At the HSE06 level, a neutral Sn-site vacancy (V(Sn)) in Sc1 Sn2 Zr3 (P4̄m2, No. 115) (24-atom simulation cell) shows a density of states within about 0.4 eV of the Fermi energy of 0.692 states/eV per atom.
According to PBEsol, vanadium-site Zn (Zn(V)) in D022 vanadium trialuminide (1/9 substitution) has a density of states within about 0.4 eV of the Fermi energy of 0.367 states/eV per atom.
At the PBEsol level, a neutral Sc-site vacancy (V(Sc)) (site 1 of 2) in Au1 Ga1 Sc1 (P6̄m2, No. 187) (36-atom simulation cell) (remark: doubtful) shows a density of states within about 0.4 eV of the Fermi energy of 0.505 states/eV per atom.
At the BEEF-vdW level, vanadium-site Ti (Ti(V)) (5-fold site) in N3 V4 (I4/mmm, No. 139) (1/20 substitution) shows a density of states within about 0.4 eV of the Fermi energy of 0.655 states/eV per atom.
At the MS-PBEl level, a neutral Pt-site vacancy (V(Pt)) (9-fold site) in Ca1 P1 Pt3 (C2/m, No. 12) (30-atom simulation cell) shows a density of states within about 0.4 eV of the Fermi energy of 0.375 states/eV per atom.
According to HSE06, Ag-site Pt (Pt(Ag)) (next to 11 Ag and 1 Al) in Ag6 Al1 (C2/m, No. 12) (1/24 substitution) has a density of states within about 0.4 eV of the Fermi energy of 0.244 states/eV per atom.
At the HSE12s level, CaMg2Au2 (I4/mmm) shows a density of states within about 0.4 eV of the Fermi energy of 0.372 states/eV per atom.
At the HSE12s level, Al1 Fe1 Mn1 W1 (F4̄3m, No. 216) shows a density of states within about 0.4 eV of the Fermi energy of 0.155 states/eV per atom.
At the PBEsol level, Ta-site Hf (Hf(Ta)) in C5 Nb1 Si3 Ta1 (P3m1, No. 156) (1/4 substitution) shows a density of states within about 0.4 eV of the Fermi energy of 0.323 states/eV per atom.
According to r2SCAN+rVV10, L12 AuCu₃ has a density of states within about 0.4 eV of the Fermi energy of 0.283 states/eV per atom.
At the BEEF-vdW level, Ag1 Cu2 Sc4 Zn1 (R3̄m, No. 166) shows a density of states within about 0.4 eV of the Fermi energy of 0.961 states/eV per atom.
According to r2SCAN, Co-site Au (Au(Co)) in Co1 Ge2 Ir1 Mn2 Ti2 (P4̄m2, No. 115) (1/4 substitution) has a density of states within about 0.4 eV of the Fermi energy of 0.255 states/eV per atom, a spin polarisation near the Fermi level of 63.32 %, a net spin magnetic moment per cell of 2.008 Bohr magnetons and a maximum site-projected spin moment of 0.920 Bohr magnetons.
According to r2SCAN, a neutral Ge-site vacancy (V(Ge)) (5-fold site) in Ca2 Cu4 Ge3 Zn1 (P4̄m2, No. 115) (30-atom simulation cell) has a density of states within about 0.4 eV of the Fermi energy of 0.389 states/eV per atom.
At the PBEsol level, MgRh4Ge6 (I-42m) shows a density of states within about 0.4 eV of the Fermi energy of 0.237 states/eV per atom, a GH of 68.59 GPa, a Young's modulus (Voigt–Reuss–Hill average) of 177.9 GPa, a C11 of 252.3 GPa, a C12 of 87.55 GPa and a C13 of 92.51 GPa.
At the HISS level, Ni3 Pt2 U1 (Imm2, No. 44) (remark: doubtful: the cells may be in different spin or electronic states, so their differences needn't come from the stated change) shows a density of states within about 0.4 eV of the Fermi energy of 0.648 states/eV per atom.
At the HSE06 level, Mn substituting for Au (next to 9 Au and 3 Sn) in Au5Sn (R32) (1 in 20) (remark: doubtful) shows a density of states within about 0.4 eV of the Fermi energy of 0.210 states/eV per atom and a net spin magnetic moment per cell of 4.986 Bohr magnetons.